hexagonal diamond Si (#194) (uniaxial strain ∥ [112̄0]: +0.8%) was studied in modified Tersoff (force field), where its strain energy equals 0.665 meV atom⁻¹ and its uniaxial stress (tension positive) equals 1.333 GPa.
Within DFT-PBE, NbMoCo₆ (#187) is found to have a V/N of 12 Å³ per atom.
Within SevenNet-0 (machine-learned potential), wurtzite Si₀.₅Ge₀.₅ (#186) ((0001) in-plane biaxial strain of -2.4%) is found to have a strain energy of 11.08 meV atom⁻¹ and an average in-plane stress (tensile positive) of -3.463 GPa.
rock-salt BaO (#225) was studied in HSE06@PBE, where its theoretical energy gap equals 3.3 eV. In experiments on it, the band gap is 4.2 eV (single crystal).